{"formula": "IrSbY", "sg": "No. 62", "case": "193Ir Mössbauer resonance", "xc": "r²SCAN", "quadrupole splitting (Ir) [mm/s]": 1.63, "field gradient Vzz (Ir) [×10²¹ V/m²]": 10.4, "field gradient's asymmetry (Ir)": 0.31}
{"formula": "AuIrMg2", "sg": "No. 123", "case": "193Ir Mössbauer resonance", "xc": "r²SCAN", "quadrupole splitting (Ir) [mm/s]": 0.58, "field gradient Vzz (Ir) [×10²¹ V/m²]": 3.77, "field gradient's asymmetry (Ir)": 0.00}
{"formula": "AsAuBa3", "sg": "No. 12", "case": "197Au Mössbauer resonance", "xc": "r2SCAN+rVV10", "quadrupole splitting (Au) [mm/s]": 1.37, "field gradient Vzz (Au) [×10²¹ V/m²]": 13.0, "field gradient's asymmetry (Au)": 0.01}
{"formula": "AuBa2Ga7", "sg": "No. 99", "case": "197Au Mössbauer resonance", "xc": "r²SCAN", "quadrupole splitting (Au) [mm/s]": -0.79, "field gradient Vzz (Au) [×10²¹ V/m²]": -7.46, "field gradient's asymmetry (Au)": 0.00}
{"formula": "AuGaMg6", "sg": "No. 139", "case": "197Au Mössbauer resonance", "xc": "r²SCAN", "quadrupole splitting (Au) [mm/s]": -0.58, "field gradient Vzz (Au) [×10²¹ V/m²]": -5.44, "field gradient's asymmetry (Au)": 0.00}
{"formula": "As4Au2La3", "sg": "No. 12", "case": "197Au Mössbauer resonance", "xc": "r2SCAN+rVV10", "quadrupole splitting (Au) [mm/s]": 2.13, "field gradient Vzz (Au) [×10²¹ V/m²]": 18.9, "field gradient's asymmetry (Au)": 0.62}
{"formula": "K2AuBr2Cl2", "sg": "Fmmm", "case": "197Au Mössbauer spectrum", "xc": "r2SCAN+rVV10", "quadrupole splitting (Au) [mm/s]": 2.28, "field gradient Vzz (Au) [×10²¹ V/m²]": 21.4, "field gradient's asymmetry (Au)": 0.16}
{"formula": "Ir2RhTa3", "sg": "No. 123", "case": "193Ir Mössbauer resonance", "xc": "r²SCAN", "quadrupole splitting (Ir) [mm/s]": 0.05}
{"formula": "CaRh2IrGa4", "sg": "R-3m", "case": "193Ir Mössbauer spectrum", "xc": "r²SCAN", "quadrupole splitting (Ir) [mm/s]": -0.36, "field gradient Vzz (Ir) [×10²¹ V/m²]": -2.34, "field gradient's asymmetry (Ir)": 0.00}
{"formula": "AuPd2Sn4", "sg": "No. 12", "case": "197Au Mössbauer resonance", "xc": "r²SCAN", "quadrupole splitting (Au) [mm/s]": -1.33, "field gradient Vzz (Au) [×10²¹ V/m²]": -11.4, "field gradient's asymmetry (Au)": 0.80}
{"formula": "CaAuScSe3", "sg": "P21/m", "case": "197Au Mössbauer spectrum", "xc": "r²SCAN", "quadrupole splitting (Au) [mm/s]": 2.09, "field gradient Vzz (Au) [×10²¹ V/m²]": 19.6, "field gradient's asymmetry (Au)": 0.14}
{"formula": "Ba2IrNi", "sg": "No. 160", "case": "193Ir Mössbauer resonance", "xc": "r2SCAN+rVV10", "quadrupole splitting (Ir) [mm/s]": 1.68, "field gradient Vzz (Ir) [×10²¹ V/m²]": 10.9, "field gradient's asymmetry (Ir)": 0.00}
{"formula": "AuCu2Ge4", "sg": "No. 12", "case": "197Au Mössbauer resonance", "xc": "r²SCAN", "quadrupole splitting (Au) [mm/s]": -1.46, "field gradient Vzz (Au) [×10²¹ V/m²]": -13.7, "field gradient's asymmetry (Au)": 0.06}
{"formula": "Pd5Pt6Au", "sg": "Immm", "case": "197Au Mössbauer spectrum", "xc": "r²SCAN", "quadrupole splitting (Au) [mm/s]": 0.06}
{"formula": "Al3AuHf3Pd2", "sg": "No. 189", "case": "197Au Mössbauer resonance", "xc": "r²SCAN", "quadrupole splitting (Au) [mm/s]": -1.07, "field gradient Vzz (Au) [×10²¹ V/m²]": -10.1, "field gradient's asymmetry (Au)": 0.00}
{"formula": "IrPd2Sc8", "sg": "No. 12", "case": "193Ir Mössbauer resonance", "xc": "r²SCAN", "quadrupole splitting (Ir) [mm/s]": -2.39, "field gradient Vzz (Ir) [×10²¹ V/m²]": -14.7, "field gradient's asymmetry (Ir)": 0.59}
{"formula": "Au2Sr3Zn9", "sg": "No. 71", "case": "197Au Mössbauer resonance", "xc": "r²SCAN", "quadrupole splitting (Au) [mm/s]": 2.94, "field gradient Vzz (Au) [×10²¹ V/m²]": 26.5, "field gradient's asymmetry (Au)": 0.53}
{"formula": "GeInIr", "sg": "No. 62", "case": "193Ir Mössbauer resonance", "xc": "r²SCAN", "quadrupole splitting (Ir) [mm/s]": -2.25, "field gradient Vzz (Ir) [×10²¹ V/m²]": -14.0, "field gradient's asymmetry (Ir)": 0.50}
{"formula": "IrNb12Pt3", "sg": "No. 47", "case": "193Ir Mössbauer resonance", "xc": "r²SCAN", "quadrupole splitting (Ir) [mm/s]": 0.06, "field gradient Vzz (Ir) [×10²¹ V/m²]": 0.39, "field gradient's asymmetry (Ir)": 0.44}
{"formula": "AuFO2Sr2", "sg": "No. 166", "case": "197Au Mössbauer resonance", "xc": "r²SCAN", "quadrupole splitting (Au) [mm/s]": -5.11, "field gradient Vzz (Au) [×10²¹ V/m²]": -48.2, "field gradient's asymmetry (Au)": 0.00}
{"formula": "Au2In3", "sg": "P63/mmc", "case": "197Au Mössbauer spectrum", "xc": "r²SCAN", "quadrupole splitting (Au) [mm/s]": -1.33, "field gradient Vzz (Au) [×10²¹ V/m²]": -12.5, "field gradient's asymmetry (Au)": 0.00}
{"formula": "Au6InSr12", "sg": "No. 204", "case": "197Au Mössbauer resonance", "xc": "r²SCAN", "quadrupole splitting (Au) [mm/s]": 1.93, "field gradient Vzz (Au) [×10²¹ V/m²]": 17.9, "field gradient's asymmetry (Au)": 0.28}
{"formula": "Au2Ge3", "sg": "No. 194", "case": "197Au Mössbauer resonance", "xc": "r²SCAN", "quadrupole splitting (Au) [mm/s]": -0.37, "field gradient Vzz (Au) [×10²¹ V/m²]": -3.50, "field gradient's asymmetry (Au)": 0.00}
{"formula": "AuSb2Sr4", "sg": "No. 166", "case": "197Au Mössbauer resonance", "xc": "r2SCAN+rVV10", "quadrupole splitting (Au) [mm/s]": -0.28, "field gradient Vzz (Au) [×10²¹ V/m²]": -2.66, "field gradient's asymmetry (Au)": 0.00}
{"formula": "Ir2Sc3Si4", "sg": "No. 12", "case": "193Ir Mössbauer resonance", "xc": "r²SCAN", "quadrupole splitting (Ir) [mm/s]": 2.81, "field gradient Vzz (Ir) [×10²¹ V/m²]": 16.0, "field gradient's asymmetry (Ir)": 0.95}
{"formula": "AuNb2W", "sg": "No. 65", "case": "197Au Mössbauer resonance", "xc": "r²SCAN", "quadrupole splitting (Au) [mm/s]": 1.70, "field gradient Vzz (Au) [×10²¹ V/m²]": 14.4, "field gradient's asymmetry (Au)": 0.83}
{"formula": "IrSn2Y3", "sg": "No. 62", "case": "193Ir Mössbauer resonance", "xc": "r²SCAN", "quadrupole splitting (Ir) [mm/s]": 6.30, "field gradient Vzz (Ir) [×10²¹ V/m²]": 40.8, "field gradient's asymmetry (Ir)": 0.06}
{"formula": "IrLa4Ni3", "sg": "No. 25", "case": "193Ir Mössbauer resonance", "xc": "r²SCAN", "quadrupole splitting (Ir) [mm/s]": 2.11, "field gradient Vzz (Ir) [×10²¹ V/m²]": 13.7, "field gradient's asymmetry (Ir)": 0.16}
{"formula": "Al2CaIn2Ir", "sg": "No. 51", "case": "193Ir Mössbauer resonance", "xc": "r²SCAN", "quadrupole splitting (Ir) [mm/s]": -0.35, "field gradient Vzz (Ir) [×10²¹ V/m²]": -2.25, "field gradient's asymmetry (Ir)": 0.17}
{"formula": "Au2BaGa2Hf", "sg": "No. 187", "case": "197Au Mössbauer resonance", "xc": "r²SCAN", "quadrupole splitting (Au) [mm/s]": 3.72, "field gradient Vzz (Au) [×10²¹ V/m²]": 35.0, "field gradient's asymmetry (Au)": 0.00}
{"formula": "AuIr4La2Sn3", "sg": "No. 115", "case": "197Au Mössbauer resonance", "xc": "r²SCAN", "quadrupole splitting (Au) [mm/s]": -0.25, "field gradient Vzz (Au) [×10²¹ V/m²]": -2.32, "field gradient's asymmetry (Au)": 0.00}
{"formula": "AuIn", "sg": "No. 63", "case": "197Au Mössbauer resonance", "xc": "r²SCAN", "quadrupole splitting (Au) [mm/s]": 1.57, "field gradient Vzz (Au) [×10²¹ V/m²]": 14.8, "field gradient's asymmetry (Au)": 0.06}